Calculated properties

At the r2SCAN+U level, CaLaCrVO6 in Pc shows a highest magnetic moment on any atom of 2.32 μ_B and a saturation magnetisation μ_0M_s of 0.00 T. According to r2SCAN, Sr7Pa4TiF44 in P1 has an enthalpy of formation of -3.63 eV atom⁻¹.